formula; space group; system; theory; remark; result
Pb2MoO5; C2/m; element: O, temperature: 1200, vacancies: 2; PET-MAD, by classical dynamics; an upper limit; "log10 of O's tracer diffusion coefficient (or its upper limit) at 1200 K with 2% of its sites empty, in dynamics under a universal potential -7.90 cm²/s; log10 of O's ionic conductivity (or its upper limit) at 1200 K with 2% of its sites empty, in dynamics under a universal potential -2.61 S/cm"
barium titanium oxide (Ba3TiO5); I4/mcm; element: O, temperature: 1200, vacancies: 2; PET-MAD, by classical dynamics; an upper limit; "log10 of O's tracer diffusion coefficient (or its upper limit) at 1200 K with 2% of its sites empty, in dynamics under a universal potential -8.13 cm²/s; log10 of O's ionic conductivity (or its upper limit) at 1200 K with 2% of its sites empty, in dynamics under a universal potential -2.89 S/cm"
lanthanum magnesium nickel oxide (La2MgNiO6); R-3; element: O, temperature: 1200, vacancies: 2; PET-MAD, by classical dynamics; an upper limit; "log10 of O's tracer diffusion coefficient (or its upper limit) at 1200 K with 2% of its sites empty, in dynamics under a universal potential -7.74 cm²/s; log10 of O's ionic conductivity (or its upper limit) at 1200 K with 2% of its sites empty, in dynamics under a universal potential -2.25 S/cm"
calcium lanthanum niobium oxide (Ca2LaNbO6); R3; element: O, temperature: 1200, vacancies: 2; PET-MAD, by classical dynamics; an upper limit; "log10 of O's tracer diffusion coefficient (or its upper limit) at 1200 K with 2% of its sites empty, in dynamics under a universal potential -6.32 cm²/s; log10 of O's ionic conductivity (or its upper limit) at 1200 K with 2% of its sites empty, in dynamics under a universal potential -0.86 S/cm"
LaTh2SbO4; P4/mmm; element: O, temperature: 1200, vacancies: 2; PET-MAD, by classical dynamics; -; "log10 of O's tracer diffusion coefficient (or its upper limit) at 1200 K with 2% of its sites empty, in dynamics under a universal potential -7.24 cm²/s; log10 of O's ionic conductivity (or its upper limit) at 1200 K with 2% of its sites empty, in dynamics under a universal potential -1.80 S/cm; activation energy of O's diffusion with 2% of its sites empty, in dynamics under a universal potential 0.73 eV"